First-principles data

SnO (F-43m) / MACE-MPA-0 (machine-learned potential) (remark: doubtful: it includes the strain energy of another functional's geometry) / E − E(Cmc21): 378.8 meV per atom